Computed values

We ran r²SCAN on CuAl2S4 (space group Fd-3m) and found that its magnetic moment is 0.00 Bohr magnetons per atom.
When SrLa3Rh4O12 (space group Pm) is calculated with r²SCAN, the magnetic moment is 0.05 Bohr magnetons per atom.
When Nb6FeRu5 (space group C2/m) is calculated with r²SCAN, the magnetic moment is 0.00 Bohr magnetons per atom.
When Y3Ag2Si3 (space group Cmcm) is calculated with r²SCAN, the magnetic moment is 0.12 Bohr magnetons per atom.
We ran r²SCAN+rVV10 on Rb3Tl3AgCl8 (space group C2/m) and found that its magnetic moment is 0.00 Bohr magnetons per atom.
We ran r²SCAN on Fe3GaC (space group R-3m) and found that its magnetic moment is 0.00 Bohr magnetons per atom.
When La2CdRhO6 (space group P21/c) is calculated with r²SCAN, the magnetic moment is 0.10 Bohr magnetons per atom.
When CuFe2(P2O7)2 (space group P21/c) is calculated with r²SCAN+U, the magnetic moment is 0.43 Bohr magnetons per atom.